r2SCAN+rVV10//rev-vdW-DF2 gives MoCl<sub>5</sub>(g) + 13/4 SiH<sub>3</sub>CH<sub>3</sub>(g) → MoSi<sub>2</sub>(s) + 5/4 SiCl<sub>4</sub>(g) + 13/4 H<sub>2</sub>(g) + 13/4 CH<sub>4</sub>(g) (remark: this method missed its lab check, putting depositions too far uphill) a reaction energy from total electronic energies of -6.06 eV, a reaction Gibbs energy at 200 °C with all gaseous species at partial pressures of 1 bar of -7.41 eV, a reaction Gibbs energy at 300 °C with all gaseous species at partial pressures of 1 bar of -7.69 eV and a reaction Gibbs energy at 400 °C with all gaseous species at partial pressures of 1 bar of -7.98 eV.
transition-state theory on r2SCAN+rVV10 predicts that butylphosphonic acid adsorbed on bare (111) face of platinum (cell footprint 1.07 nm²) (remark: its electronic state is in doubt) has an Arrhenius E<sub>des</sub> for intact molecular desorption at 250 °C of 1.62 eV, a log10 of the prefactor of molecular desorption in s⁻¹ at 250 °C of 19.1, a log10 k<sub>des</sub> (k<sub>des</sub> in s⁻¹) for desorption of the intact molecule at 150 °C of -0.1, a log10 k<sub>des</sub> (k<sub>des</sub> in s⁻¹) for desorption of the intact molecule at 250 °C of 3.6, a log10 k<sub>des</sub> (k<sub>des</sub> in s⁻¹) for desorption of the intact molecule at 350 °C of 6.1 and a log10 k<sub>des</sub> (k<sub>des</sub> in s⁻¹) for desorption of the intact molecule at 450 °C of 7.8.
r2SCAN meta-GGA predicts that a substitutional N dopant (N<sub>Ge</sub>) in germanium (Ge) (ground-state configuration in each charge state) has a defect relaxation volume for q = 0 of -21.7 Å3, a dE_f/dε for biaxial strain in the (001) plane, tension positive, q = 0 of 127 meV/% and a strain derivative of the defect formation energy under uniaxial tension along [110], charge state 0 of 62 meV/%.
r2SCAN + T-matrix and Boltzmann transport predicts that a H-for-P substitution (H<sub>P</sub>) in indium phosphide (InP) (RTA at 300 K, 1×10²⁰ cm⁻³ defects in the +2 charge state, H displaced from the lattice site on relaxation, without phonon–carrier scattering) (remark: this method missed its lab check on dopants that give free carriers; the defect's scattering is probably a little low) has a frequency below which phonons carry 50% of the heat of 0.75 THz and a phonon MFP at 50% thermal conductivity accumulation of 540 nm.
PBEsol + Boltzmann transport with a constant mean free path gives La3Al11 (Immm) (r2SCAN structure, axes a < b < c) (remark: the same calculation in r2SCAN missed its lab check; the mean Hall coefficient's sign depends on the scattering that is assumed) an ordinary R<sub>H</sub> (B ∥ a, B → 0, 295 K) of -4.70 ×10⁻¹⁰ m³/C, an ordinary Hall effect (OHE) coefficient in a weak b-axis magnetic field at 295 K (negative for electrons) of -1.26 ×10⁻¹⁰ m³/C, an ordinary weak-field Hall coefficient at 295 K with the field along the c axis (negative for electron-like carriers) of -1.06 ×10⁻¹⁰ m³/C and a directional mean of the ordinary Hall coefficient for ω<sub>cτ</sub> ≪ 1 at 295 K (R<sub>H</sub> < 0 for electrons) of -2.34 ×10⁻¹⁰ m³/C.
r2SCAN+rVV10 gives the reaction O-H* + SiH3(NiPr2) → O-SiH2(NiPr2)* + H2 (first ligand exchange) on α-cristobalite SiO<sub>2</sub>(101) with a single-silanol density of 4.9 nm⁻² (calculated in a cell of 1.63 square nanometers) a H-H distance at the transition state (a bond that the reaction forms) of 1.05 Å, a saddle-point distance R(Si···O) of the bond formed in the reaction of 1.91 Å, a TS bond length of the scissile O-H bond of 1.19 Å, a TS bond length of the scissile Si-H bond of 1.66 Å and an imaginary wavenumber of the transition state (lower limit) of 1177 1/cm.
r2SCAN ΔSCF on HSE06 geometries gives an O atom (bonded to 1 Si at 1.71 Å and 2 Hf at 2.07 to 2.16 Å; 3.0 Å from the defect's centre; 0.2 Å into the monoclinic HfO2 from the interface) at interstitial H (charge +1; 2.2 Å into the amorphous SiO2 from the interface) in a stack of m-HfO<sub>2</sub>(001) on a-SiO<sub>2</sub> (remark: atoms' shifts narrowly missed their lab check; one small model of the interface; includes a wider rearrangement of the stack) a change in the same atom's O 1s binding energy on introducing the defect of 2.07 eV.
RPBE predicts that a single Ru adatom on 1 ML pseudomorphic Cu/Co(0001) (remark: the added element's arrangement is assumed) has a d<sub>min</sub>(adatom–Cu) at the saddle point of the lowest-energy hopping path of 2.46 Å, a perpendicular height at the transition state for the most favourable hop, referenced to the clean surface's highest atom of 1.93 Å, a Bader charge at the transition state of the lowest-barrier hop of 0.05 e and an absolute Hirshfeld spin moment of the adatom at the saddle point of the easiest hop of 2.42 μ_B.